At the r²SCAN+U level, GeMoO4 (P21212, No. 18) shows a density of 6.24 g/cm³ and an energy above competing phases of 84 meV/atom.
At the r²SCAN level, the (111) surface of Th2Ni2Bi (P4/mbm) (no spin) shows a surface energy of 1.11 J/m2.
At the r²SCAN level, Ti11Zr2Hf2Cs8GeO35Te (P1, No. 1) shows an energy of formation of -3.03 eV/atom.
At the r²SCAN+rVV10 level, PrRbF4 (Pnma, No. 62) shows a density of 5.21 g/cm³ and an energy above competing phases of -35 meV/atom.